DFT results

Within r2SCAN+U, Mg8CdMo15O32 [Cm] is found to have a bulk modulus K of 155 GPa. In the lab, Fe2O3 (haematite, R-3c) shows a mean surface energy of 1.357 J/m² (surface free energy in vacuo). Within r2SCAN, the Fe2O3 (0 1 1) surface [Pnnm] is found to have a specific surface energy of 0.90 J m-2.